Computed values

HSE06 ΔSCF on r²SCAN geometries run on a-InGaZnO₄ (cooling rate 3 K/ps), In atom (with a share of the trapped electrons; neighbours O at 2.07, 2.15, 2.25 and 2.35 Å; nearest metal In at 2.80 Å; 2.66 Å from the defect) at interstitial H (charge -1; as a hydroxyl; nearest metals Ga at 2.4 Å, Ga at 2.5 Å, Zn at 2.5 Å, Ga at 2.6 Å and In at 2.7 Å) (remark: not checked against measurements; a learned potential made the glass; metals trap two of the electrons, and in HSE06 such forms are almost never as stable as charge +1; includes a lasting rearrangement of the glass; without the cell's charged background, about 0.2 eV higher per unit of positive charge) finished: In 3d BE shift vs. mean In BE of the defect-free film = -0.37 eV